Calculations on an O atom (bonded to 2 Ga and 1 Zn; to 3 Ga and 1 Zn without the defect; 3.08 Å from the defect) at interstitial H (charge -1; as a hydroxyl; nearest metals Ga at 2.2 Å, Ga at 2.7 Å, Ga at 2.7 Å, Ga at 2.8 Å and In at 3.0 Å) in a-InGaZnO (In:Ga:Zn = 1:4:1) with r2SCAN (remark: such values missed their lab check; a learned potential made the glass; metals trap two of the electrons, and in HSE06 such forms are almost never as stable as charge +1; includes a lasting rearrangement of the glass) yield a NQCC C_Q for ¹⁷O of -3.18 MHz and a quadrupole asymmetry parameter η of 0.33. Calculations on an O atom (bonded to 2 In and 2 Zn; to 1 In and 3 Zn without the defect; 2.90 Å from the defect) at interstitial H (charge -1; as a hydroxyl; nearest metals Zn at 2.3 Å, Zn at 2.5 Å, In at 2.6 Å, In at 2.6 Å and In at 2.8 Å) in amorphous In-Zn oxide (In:Zn = 1:2) with HSE06 on r2SCAN geometries (remark: such values missed their lab check; a learned potential made the glass; it may ionize in a larger cell; metals trap two of the electrons, and in HSE06 such forms are almost never as stable as charge +1; includes a lasting rearrangement of the glass) yield a NQCC C_Q for ¹⁷O of -3.17 MHz. With LAK on r2SCAN geometries, we obtain for an O atom (bonded to 4 In; to 3 In without the defect; 2.66 Å from the defect) at interstitial H (charge -1; as a hydroxyl; nearest metals In at 2.5 Å, In at 2.6 Å, In at 2.6 Å, In at 2.8 Å and In at 2.9 Å) in amorphous ternary oxide containing indium and zinc in a mole ratio of 5 to 1 (remark: such values missed their lab check; a learned potential made the glass; it may ionize in a larger cell; metals trap two of the electrons, and in HSE06 such forms are almost never as stable as charge +1; the sign means little, as η is near 1) a NQCC C_Q for ¹⁷O of -1.12 MHz. With HSE06 on r2SCAN geometries, we obtain for an O atom (bonded to 2 In and 1 Ga; 3.66 Å from the defect) at an O vacancy (charge +2; the missing O was bonded to 1 In and 3 Ga; nearest metals Ga at 2.2 Å, Ga at 2.3 Å, Ga at 2.3 Å, In at 2.7 Å and Ga at 3.0 Å) in amorphous ternary oxide containing indium and gallium in a mole ratio of 1 to 1 (remark: such values missed their lab check; a learned potential made the glass) a NQCC C_Q for ¹⁷O of 5.40 MHz. Calculations on an O atom (bonded to 3 In; 2.74 Å from the defect) at an O vacancy holding one H (charge -1; as H on metal; the missing O was bonded to 2 In and 2 Zn; nearest metals Zn at 1.7 Å, In at 1.9 Å, Zn at 2.2 Å, In at 2.4 Å and Zn at 3.3 Å) in a-InGaZnO (In:Ga:Zn = 3:1:1) with HSE06 on r2SCAN geometries (remark: such values missed their lab check; a learned potential made the glass; it may ionize in a larger cell; metals trap two of the electrons, and in HSE06 such forms are almost never as stable as charge +1) yield a NQCC C_Q for ¹⁷O of 4.85 MHz. With HSE06 on r2SCAN geometries, we obtain for an O atom (bonded to 3 Ga; 3.93 Å from the defect) at interstitial H (charge -1; as H on metal; nearest metals Ga at 1.6 Å, Ga at 1.9 Å, Ga at 2.6 Å, Ga at 2.9 Å and Ga at 3.0 Å) in amorphous ternary oxide containing indium and gallium in a mole ratio of 1 to 5 (remark: such values missed their lab check; a learned potential made the glass; usually not the lowest form at this charge) a NQCC C_Q for ¹⁷O of 5.87 MHz. Calculations on an O atom (bonded to 3 Ga; 3.94 Å from the defect) at an O vacancy (charge +2; the missing O was bonded to 3 Ga; nearest metals Ga at 2.0 Å, Ga at 2.1 Å, Ga at 2.7 Å, Ga at 2.7 Å and Zn at 3.2 Å) in amorphous ternary oxide containing gallium and zinc in a mole ratio of 5 to 1 with LAK on r2SCAN geometries (remark: such values missed their lab check; a learned potential made the glass) yield a NQCC C_Q for ¹⁷O of 5.21 MHz. Calculations on an O atom (bonded to 1 In and 2 Zn; to 1 In and 3 Zn without the defect; 3.06 Å from the defect) at an O vacancy with one H 3.0 Å away (charge -1; as H on metal; the missing O was bonded to 1 In and 3 Zn; the metals nearest to the vacant site are Zn at 1.4 Å, Zn at 1.5 Å, In at 2.1 Å, Zn at 2.5 Å and Zn at 3.2 Å) in amorphous ternary oxide containing indium and zinc in a mole ratio of 1 to 3 with HSE06 on r2SCAN geometries (remark: such values missed their lab check; a learned potential made the glass; it may ionize in a larger cell; metals trap two of the electrons, and in HSE06 such forms are almost never as stable as charge +1) yield a NQCC C_Q for ¹⁷O of 3.67 MHz.